Computed values

Formula	System	Functional	Remark	Change in cation energy upon geometry optimization from the neutral structure [eV]
gaseous TeCl(NHtBu)	name: (tert-butylamido)chlorotellurium	ωB97M-V//ωB97X-D3(BJ)	the ion is at best metastable	-0.39